Calculated properties

Q: What does r2SCAN give for MnCo4In3 (R-3m) (+1.5% biaxial strain in the (0001) plane) (remark: doubtful)?
A: The strain energy per atom is 5.710 meV/atom and the mean biaxial stress (tension positive) is 3.878 GPa.

Q: What does mTASK give for Cs2SiAsP (Ima2)?
A: The directionally averaged hole effective mass (harmonic mean) is 0.981 m_0.

Task: estimate the PBEsol result for CoAu2CuGe2 (Immm, #71).
Answer: ΔH_f 0.02 eV/atom

Task: estimate the vdW-DF2 result for CaRuCuSi2 (F222, #22) (I-4m2 order).
Answer: computed energy band gap 0.00 eV

Q: What does HSE06 give for Cs2LiCrH6 (P-3m1)?
A: The total magnetic moment per atom is 0.30 μ_B/atom.

Q: What does HSE06 give for SnSeO5 (C2/c, #15)?
A: The strong-absorption onset (α = 10 μm⁻¹) is 5.192 eV, the 589 nm reflectivity is 8.218 %, the n at 589 nm is 1.804, the imaginary refractive index (589 nm) is 0.000, the n at 193 nm is 1.956 and the imaginary refractive index (193 nm) is 0.444.

Q: What does optB86b-vdW give for Cr2MoVN4 (P-6m2, #187)?
A: The computed energy band gap is 0.00 eV.

Q: What does LDA (VWN) give for MgPb4SSe4 (I4/m, #87)?
A: The computed energy band gap is 0.75 eV.

Task: estimate the MACE-MPA-0 (machine-learned potential) result for HfCoGe (Pnma, #62) (-1.2% biaxial strain in the (001) plane).
Answer: strain energy per atom 3.299 meV/atom and mean biaxial stress (tension positive) -2.856 GPa

Task: estimate the LDA result for Co3Ge2S2 (R-3m, #166).
Answer: V/N 12.9 Å^3/atom

Task: estimate the PBEsol result for HfTiN (P4/nmm, #129) (remark: without LO-TO splitting).
Answer: highest-frequency Γ mode without LO–TO splitting 525 1/cm

Task: estimate the rev-vdW-DF2 result for lead(IV) sulfide (PbS2) (P6_3mc, #186).
Answer: V/N 23.7 Å^3/atom